{"compound": "gas-phase ion-pair formation e⁻ + Si(SiMe3)F2 → Si(SiMe3)F⁺ + F⁻ + e⁻", "method": "PBE0-D3(BJ)//ωB97X-D3(BJ)", "remark": "not checked against measurements", "thermodynamic threshold energy at 0 K [eV]": 9.55}
{"compound": "hydrogenated amorphous silicon carbonitride (SiCN:H) with 39% H (modelled as Si36N22C28H54)", "system": "reaction Si-CH3 + H2S → Si-SH + CH4 of one molecule with one Si-CH3 bond, at one 1.86 Å bond picked as typical, with the attacked Si bonded to 2 N and 2 C, and the leaving C to 3 H and 1 Si at angles of 110°, 111° and 112° to the bond", "method": "transition-state theory on r2SCAN+rVV10", "remark": "not checked against measurements; the glass is a bond-switching model; no tunnelling or back reaction", "pre-exponential factor including the ZPE term at 900 °C (log10 of the value in s⁻¹)": 12.3}
{"compound": "La2C2Cl", "space_group": "C2/c", "system": "r2SCAN structure, axes b < c < a", "method": "r2SCAN+SOC + Boltzmann transport with a constant relaxation time", "remark": "the same calculation in r2SCAN missed its lab check on Hall coefficients for a constant mean free path; the mean Hall coefficient's sign depends on the scattering that is assumed; so anisotropic that a polycrystal's value can lie far from the mean; numerically unsure, as it hardly conducts in one direction", "orientation-averaged normal Hall coefficient at 295 K (low field, negative for n-type conduction) [×10⁻¹⁰ m³/C]": -7.38}
{"compound": "α-AlF3(01-12) at its fivefold site", "system": "reaction Al* + F* + SiBr4(g) → AlBr* + SiFBr3(g) at a top Al atom (originally bonded to 5 F), 1.92 nm² cell", "method": "rev-vdW-DF2//r2SCAN+rVV10", "remark": "not checked against measurements; a state may be metastable", "energy of reaction for ligand uptake [eV]": 0.54}
{"compound": "anatase TiO₂ supercell of 8 formula units containing 2 N substituted for O and 1 O vacancy", "system": "lowest arrangement found, stress-free, space group C2/m, the ideal anatase cell's axes a ≤ b", "method": "DFT-PBEsol", "remark": "the same calculation in PBEsol on the r2SCAN+rVV10 structure missed its lab check", "a-axis high-frequency permittivity ε∞": 6.33, "high-frequency dielectric constant along b": 6.39, "electronic (ion-clamped) permittivity along c": 6.35}
{"compound": "the aqueous cleavage of the Si-F bond of Si(OSiH3)2(OH)-F (a cluster model of fluorinated SiO2) by acid hydrolysis with H3O⁺", "system": "3 further explicit waters, etchant at 1 mol/L, associative path", "method": "ωB97M-V/C-PCM//B3LYP-D4", "remark": "this method missed its lab check; probably too high, as the hydronium must stay beside the bond", "ΔG‡ at 25 °C (maximum rise in G from the reactants or any prior minimum) [kJ/mol]": 95.3, "log10 of the Eyring rate constant per bond (s⁻¹) at 25 °C and 1 M etchant": -3.9}
{"compound": "β-Ga₂O₃(010), hydroxylated, terminal OH 5.8 nm⁻², bridging OH 5.8 nm⁻²", "system": "reaction (O)2GaEt* + H2O → (O)2Ga(OH)* + C2H6 (co-reactant's ligand exchange; following O-H* + GaEt3 → O-GaEt2* + C2H6 and then O-H* + O-GaEt2* → (O)2GaEt* + C2H6; the grafted Ga is bonded to two O and two OH of the surface), 1.37 nm² cell", "method": "transition-state theory on HSE06-D3(BJ)//r2SCAN+rVV10", "remark": "r2SCAN+rVV10 missed its lab check on barriers; a higher saddle may lie on the way; the barrier may be largely the molecule's release from another site", "log₁₀ of the rate of crossing the barrier from the gas, per free site, in s⁻¹, at p = 1 Torr and T = 200 °C": -2.7, "log₁₀ of the rate of crossing the barrier from the gas, per free site, in s⁻¹, at p = 1 Torr and T = 300 °C": -2.0, "log₁₀ of the rate of crossing the barrier from the gas, per free site, in s⁻¹, at p = 1 Torr and T = 400 °C": -1.5, "log10 of the rate constant in s⁻¹ from the adsorbed state at 100 °C": -5.5, "log10 of the rate constant in s⁻¹ from the adsorbed state at 200 °C": -1.7, "log10 of the rate constant in s⁻¹ from the adsorbed state at 300 °C": 0.8}
{"compound": "gas-phase reaction BiMe2(OiPr) → BiMe2 + OiPr", "method": "a collision-limit estimate on PBE0-D3(BJ)", "remark": "not checked against measurements", "log10 of an upper bound on the high-pressure rate constant in s⁻¹ at 200 °C": -7.9, "log10 of an upper bound on the high-pressure rate constant in s⁻¹ at 300 °C": -3.2, "log10 of an upper bound on the high-pressure rate constant in s⁻¹ at 400 °C": 0.2}
{"compound": "gas-phase dissociation MePO3H2⁺ → PO(OH)2 + CH3⁺", "system": "parent molecule: methylphosphonic acid", "method": "ωB97M-V//ωB97X-D3(BJ)", "remark": "not checked against measurements", "dissociation energy D_0 [eV]": 3.63}
{"compound": "polar orthorhombic (Pca21) HfO2 with Si on 6.25% of the cation sites", "system": "(001) film at +1% biaxial strain, one quasi-random Hf30Si2O64 cell, single domain, axis 1 the long one and 3 along the polarization as counted from fluorite", "method": "DFT (LDA)", "remark": "not checked against measurements", "effective piezoelectric coefficient d33,f of a clamped film along the film normal [pm/V]": -4.30}
{"compound": "gas-phase dissociation HfEt(NMe2) → Hf(NMe2) + C2H5", "method": "CCSD(T)//ωB97X-D3(BJ)", "remark": "not checked against measurements; the spin-orbit correction may lower a closed shell slightly too much", "dissociation energy at 0 K [eV]": 2.85}
{"compound": "hydroxylated m-HfO₂(1̄11) with terminal and bridging OH coverages of 2.3 and 2.3 nm⁻²", "system": "reacted MeSO3H (split into CH3O3S (on Hf) and H (on O)), coverage 0.76 per nm²", "method": "r2SCAN on r2SCAN+rVV10 geometries", "remark": "other products may be lower", "change in the vacuum energy level from the adsorbate-free to the adsorbate-covered surface [eV]": -0.35}